Calculated properties

Crystal  Symmetry  Method  E_f [eV per atom]
MgRhCu2  P4/mmm  r2SCAN meta-GGA  -0.19